Computed values

- K2PtP2 (Cmcm): SCAN+rVV10 (remark: doubtful) mean electron mass 0.77 m_e
- InSiP (R3m): DFT (LDA) mean electron mass 0.18 m_e
- Sr4TiSnO8 (C2/m): LDA+U (remark: doubtful) mean electron mass 2.25 m_e
- Na3InI2Cl4 (P-1): DFT (PBEsol) mean electron mass 0.56 m_e
- Sc2GaAlN4 (I-4): DFT (PBEsol) mean electron mass 1.67 m_e
- Rb2LiRhBr6 (P-3m1): DFT (PBEsol) mean electron mass 0.99 m_e
- BaCa2Zn3O3S3 (R3): DFT (r2SCAN) mean electron mass 0.27 m_e
- BaCa3S4 (P4/mmm): MVS mean electron mass 0.44 m_e
- Zn2PAt (I-42d): DFT (r2SCAN) mean electron mass 0.12 m_e
- HfZr2SSe5 (Cm): rVV10 (remark: doubtful) mean electron mass 0.52 m_e
- Ba2MgS2BrCl (I4mm): DFT (r2SCAN) mean electron mass 0.87 m_e
- KCaIrH6 (F-43m): hybrid DFT (HSE06) mean electron mass 0.57 m_e
- CdPb3Te4 (Pmm2): DFT (r2SCAN) mean electron mass 0.23 m_e
- Mg2V2O7 (C2/m): DFT (LDA) (remark: doubtful) mean electron mass 1.96 m_e
- SrMg5P4 (P-3m1): r2SCAN+rVV10 mean electron mass 0.46 m_e
- Ba2SrSb2 (P-3m1): DFT (PBEsol) (remark: doubtful: the gap is so narrow that the bands may be inverted) mean electron mass 0.33 m_e